Computed values

compound  system  method  remark  transition-state level, with the zero of energy at the separated reactants [eV]
bare Cu(111)  reaction [CH2O3S]H* + RuO4 → [CH2O3S]ORuO2(OH)* at a full inhibitor layer of methanesulfonic acid (bound by MeSO3H → CH3SO3* + ½ H2; 5.4 per nm²), 1.48 nm² cell  rev-vdW-DF2//r2SCAN+rVV10  not checked against measurements; an unconfirmed saddle; the reference layer relaxed to a lower form  0.89